| Crystal | Symmetry | System | Theory | Remark | Specific surface energy [J m-2] | observed |
|---|---|---|---|---|---|---|
| Al<sub>2</sub>AsGaN<sub>2</sub> | I-4m2 | (100) surface, 8.4 Å thick | LDA | - | 1.02 | - |
| Fe2Co | Fmmm | (010) surface, 9.9 Å film | r2SCAN | doubtful: it includes the strain energy of another functional's geometry | 2.58 | - |
| CdAl<sub>5</sub> intermetallic | P2/m | (001) surface, 21.6 Å thick | LDA | doubtful: it includes the strain energy of another functional's geometry | 0.98 | - |
| CHf<sub>2</sub>N | R-3m | (11-20) surface, 4.8 Å thick | PET-OMat-S (machine-learned potential) | - | 3.20 | - |
| In | Im-3m | (111) surface, 9.7 Å film | PBE | doubtful: it includes the strain energy of another functional's geometry | 0.31 | In (I4/mmm): mean surface energy = 0.674 J/m² (high temperature, near melting point) |
| W<sub>4</sub>Mo<sub>3</sub> intermetallic | I4/mmm | (101) surface, 9.3 Å thick | EAM (force field) | - | 2.86 | - |
| Ag | R-3m | (0001) surface, 14.6 Å thick | EAM (force field) | - | 0.90 | Ag (Fm-3m): mean surface energy = 1.14 J/m² |
| Zr<sub>2</sub>TiN<sub>3</sub> (zirconium titanium nitride) | I4/mmm | (110) surface, 6.8 Å thick | r2SCAN | doubtful: it includes the strain energy of another functional's geometry | 1.48 | - |
| CdI2-type NiTe<sub>2</sub> | - | (10-10) surface, 6.7 Å thick | PBEsol | - | 0.53 | - |
| MnP (manganese phosphide) | Pnma | (100) surface, 5.1 Å thick | CHGNet 0.3.0 (machine-learned potential) | - | 1.36 | - |
| AlInO<sub>3</sub> (aluminum indium oxide) | P6<sub>3</sub>/mmc | (10-10) surface, 5.6 Å thick | PBE | doubtful: it includes the strain energy of another functional's geometry | 0.76 | - |
| TiTaC | Imma | (110) surface, 6.5 Å film | r2SCAN | doubtful: it includes the strain energy of another functional's geometry | 2.21 | - |
| 2H-LiNbS<sub>2</sub> | - | (11-20) surface, 6.7 Å thick | PBEsol | - | 1.68 | - |
| hcp Ru | P6<sub>3</sub>/mmc | (0001) surface, 4.3 Å thick | r2SCAN | doubtful: it includes the strain energy of another functional's geometry | 2.70 | - |
| ordered Si<sub>1.5</sub>Ge<sub>0.5</sub>C | Imm2 | (100) surface, 6.4 Å thick | MACE-MPA-0 (machine-learned potential) | - | 1.33 | - |
| B20-type GeMn | - | (001) surface, 7.1 Å thick | MACE-MPA-0 (machine-learned potential) | - | 1.22 | - |